Simulation summary

| formula | symmetry | case | functional | average nearest-neighbor outward relaxation at the defect site [Å] | largest host-atom relaxation distance [Å] |
|---|---|---|---|---|---|
| AuPd$_{6}$Sb$_{2}$ | C2/m, no. 12 | neutral Vac$_{\mathrm{Pd}}$ (next to 1 Au, 8 Pd and 3 Sb), calculated in a cell of 36 atoms | DFT-r2SCAN | -0.058 | 0.559 |
| Co$_{3}$Rh$_{3}$W$_{2}$ | P-6m2, no. 187 | neutral Vac$_{\mathrm{W}}$ (site 2 of 2), calculated in a cell of 24 atoms | DFT-r2SCAN | -0.032 | 0.068 |
| Eu$_{2}$Sn$_{2}$O$_{7}$ (europium stannate) | Fd-3m, no. 227 | neutral Vac$_{\mathrm{Eu}}$, calculated in a cell of 44 atoms | DFT-PBEsol | 0.210 | 0.262 |
| WSe$_{2}$ (tungsten(IV) selenide) | P-6m2, no. 187 | neutral Vac$_{\mathrm{W}}$ (site 2 of 3), calculated in a cell of 36 atoms | r2SCAN+rVV10 | 0.005 | 0.057 |